Calculated properties

scheelite-type scandium vanadate in I4₁/a, (001) face, 5.3 Å film / HISS / electron affinity (EA): 4.21 eV
Ca₂MnI₆, S_I in a sheet, 1 in 24 / PBEsol / electron affinity (EA): 5.19 eV
NaHgF₃ in R3c, (112̄0) face, 8.8 Å film / r2SCAN+D3(BJ)-ATM / electron affinity (EA): 4.91 eV
In₂Ga₃PAs₄ in Imm2, (100) face, 8.2 Å film / HSEsol / electron affinity (EA): 3.82 eV
NaAuC2 in P4/mmm, (110) surface, 13.1 Å film / PBEsol / electron affinity (EA): 4.22 eV
Hf₂RuPdBi₂ in I4̄2d, (010) face, 9.0 Å film / HISS+SOC / electron affinity (EA): 3.78 eV
SnO2 in P-3m1, sheet, 1 layer / HSE06@PBE / electron affinity (EA): 5.24 eV; vs experimental value: SnO2 (P42/mnm): electron affinity 4.45 eV
uranyl fluoride in R3̄m, freestanding sheet, 4 layers / rVV10 / electron affinity (EA): 6.78 eV
TaVMo2O11 in R3m, sheet, 2 layers / r2SCAN+D3(BJ) (remark: doubtful) / electron affinity (EA): 7.86 eV
SrMgH₄ in Cmc2₁, (010) face, 19.9 Å film / PBEsol+D3(BJ) / electron affinity (EA): 2.19 eV
GaB₃N₃P in P3m1, (112̄0) face, 4.3 Å film / rev-vdW-DF2 / electron affinity (EA): 4.79 eV
In₄NP₃, (112̄0) thin film, about 10 Å thick, with As for the outermost P / HISS / electron affinity (EA): 4.11 eV
Ag₂SnSe₃ in Fdd2, (010) face, 12.8 Å film / HSE06 / electron affinity (EA): 4.72 eV
MgCd2SSe2 in Imm2, (010) surface, 12.6 Å film / PBEsol+D3(BJ) / electron affinity (EA): 4.39 eV
nickel dioxide, freestanding sheet / HSEsol / electron affinity (EA): 6.73 eV
TlCdSb in Pnma, (010) face, 4.9 Å film / PBEsol / electron affinity (EA): 3.76 eV
BaSrBiAt in R3m, (112̄0) face, 7.5 Å film / r²SCAN / electron affinity (EA): 2.66 eV
Cd₃HgSeTe₃ in Cm, (010) face, 9.1 Å film / HISS / electron affinity (EA): 3.92 eV
YTaN2O in Pnma, (100) surface, 11.4 Å film / r²SCAN / electron affinity (EA): 3.21 eV
AlB₃P₂As₂ in P3m1, (112̄0) face, 6.7 Å film / PBEsol / electron affinity (EA): 4.39 eV
RbLi₂InCl₆ in R3̄, (112̄0) face, 12.7 Å film / mBEEF / electron affinity (EA): 3.90 eV
CsH2N in P21/m, (110) surface, 9.6 Å film / LDA / electron affinity (EA): 1.04 eV
NaAlSe2 in I-42d, (110) surface, 11.7 Å film / r²SCAN / electron affinity (EA): 2.58 eV
In₂AlAs₂Sb in Cm, (010) face, 6.5 Å film / HSE06 / electron affinity (EA): 4.43 eV